First-principles data

We ran r2SCAN on an O atom (bonded to 1 In, 1 Ga and 1 Zn at 1.83 to 2.12 Å) in a-InGaZnO$_{4}$ obtained at a quenching rate of 3 K ps⁻¹ (defect-free, quenched sample 2) (remark: such values missed their lab check; a learned potential made the glass) and found that its electric quadrupole coupling constant C_Q of the O-17 nucleus is 3.50 MHz and its EFG asymmetry parameter η is 0.37.